Calculated properties

According to r²SCAN, triclinic AgAlCl3Br (space group P1, no. 1) (on the lattice of AgGaCl3Br) has a calculated band-gap energy of 4.0 eV.

At the r²SCAN level, trigonal TlGa3Al2As6 (space group P3m1, no. 156) (on the lattice of TlGa3Al2P6) shows a calculated band-gap energy of 0.5 eV.